Computed values

At the HSE06 level, a 2D sheet of ordered PbS0.5Se0.5 shows a theoretical band gap of 1.8 eV. According to GGA-PBEsol, rhombohedral TiTaC2 (R-3m, #166) (at the lattice parameters of HfTaC2) has a mean distance to the nearest neighbour of 2.262 Å and a mean distance from the Ti site to its 6 nearest neighbours of 2.261 Å. According to GGA-PBEsol, orthorhombic ordered Cd0.5Mg0.25Zn0.25Te (P2221, #17) has a formation energy of -0.5 eV per atom. At the GGA-PBE level, rhombohedral Mg2AsCl (R3m, #160) (+0.75% [0001] uniaxial strain) shows an energy relative to the unstrained cell of 0.082 meV/atom and a uniaxial stress, positive in tension of 0.147 GPa. At the PBEsol+D3(BJ) level, trigonal ordered Ga0.5Al1.5BAs3 (P31m, #157) (remark: doubtful: it includes the strain energy of another functional's geometry) shows a formation energy of -0.1 eV per atom. At the LDA level, In2SbBr (P-6m2) shows a formation energy of -0.2 eV per atom. According to GGA-PBEsol, tetragonal MgLa2GeO6 (P4/mmm, #123) has a mean electron effective mass of 0.51 electron masses. Experimentally, CdO (Fm-3m) has an optical gap of 2.5 eV. At the r²SCAN level, zinc-blende CdO (remark: doubtful: so small a gap may close between the k-points) shows a theoretical band gap of 0.0 eV. According to LDA, TaN (P63/mmc) (on the lattice of HfN) (remark: doubtful) has a mean Fermi velocity of 5.431 10⁵ m/s. At the GGA-PBE level, tetragonal Sr2TaSnO6 (P4/mmm, #123) (external pressure of 5 GPa) shows a density of states within about 0.2 eV of the Fermi level of 0.227 states/eV per atom. At the GGA-PBEsol level, Sn2Sb2Se5 (Cm) (+2.4% biaxial strain in the (001) plane) shows a longest distance from Se to its first shell of neighbours of 3.218 Å and a strain normal to the (001) plane of -1.371 %. At the MACE-MPA-0 (machine-learned potential) level, hexagonal InPb2N (P63/mmc, #194) (remark: without LO-TO splitting) shows a highest zone-center phonon frequency of 172 cm⁻¹. At the GW (G0W0@LDA) level, trigonal ordered WS1.5Te0.5 (P3m1, #156) shows a theoretical band gap of 1.0 eV. According to revPBE, orthorhombic ordered SnS0.5Se0.5 (Pmm2, #25) (remark: doubtful: it includes the strain energy of another functional's geometry) has a formation energy of -0.4 eV per atom. According to SevenNet-0 (machine-learned potential), orthorhombic RuVO4 (Cmmm, #65) (ε_biax = -0.5% in the (001) plane) (remark: doubtful: it relaxed to a cell whose proportions differ from the given one's by over 8%) has a volume of 11 Å³ per atom. According to r²SCAN, cubic Cr3AlN (Pm-3m, #221) (at the lattice parameters of Cr3GaN) has a net magnetic moment of 1.1 μB per atom.